Calculated properties

- Nb$_{6}$Co$_{2}$BiSb [Pm, monoclinic]: r²SCAN+rVV10 atomic volume 18.0 A^3/atom
- CuBi$_{2}$S$_{4}$ [C2/m, monoclinic]: r2SCAN atomic volume 22.7 A^3/atom